Simulation summary

α-cristobalite SiO₂(101) surface with 4.9 single silanol groups per nm², band of the bend of CH bonded to two C and Mg (mixed with the C-C stretch of CH bonded to two C and Mg; the 2nd highest in wavenumber of 4 such; 2 modes per cell) at the reacting site after the step O-SiMe3* + MgCp2 → O-Mg(C5H5)* + Si(C5H5)Me3 (earlier: SiMe3(NMe2) binds at O-H and loses NMe2 as HNMe2), 1.6 nm² cell | PBEsol (remark: such values missed their lab check in r2SCAN+rVV10; the product may have lower forms) | harmonic wavenumber (intensity-weighted mean) 994 cm-1
otherwise H-covered Si(110), band of the symmetric Si-H stretch of SiH3 bonded to Ge (one mode per cell) at the reacting site after the step Si2H6(g) → SiH3* + SiH3* (at two bonded surface atoms (bare Si and bare Ge)), 1.3 nm² cell | PBEsol (remark: the product may have lower forms) | harmonic wavenumber 2124 cm-1
Si₃N₄ (amorphous, surface NH₂: 4.3 nm⁻², surface NH: 4.3 nm⁻²), band of the symmetric N-H stretch of NH2 bonded to Si (the higher in wavenumber of 2 such; one mode per cell) at the reacting site after the step N-H* + SiMe3(NMe2) → N-SiMe3* + HNMe2, 1.2 nm² cell | rev-vdW-DF2 (remark: such values missed their lab check in r2SCAN+rVV10; one small patch, and a learned potential made the glass; the product may have lower forms) | harmonic wavenumber 3395 cm-1